r²SCAN gives the Ba_Sr defect in cubic perovskite O3SrTi a barium Bader net charge at a total defect charge of 0 of 1.55 e.

r2SCAN on HSE06 geometries predicts that the (S_C–S_C) defect complex in cubic diamond (C) (charge +1, spin 1/2, about C2h symmetry, nucleus: C with 4 C at 1.52 to 1.56 Å, 2.91 Å from the atom with the most spin, mean of 4 alike) has a N↑ − N↓ in the atom's Voronoi cell of 0.004 electrons.